Compound & Symmetry & Case & Functional & Surface energy [J/m^2] \\
\hline
BaMgMn2O6 & P-31m & (0001) face & r2SCAN & 0.75 \\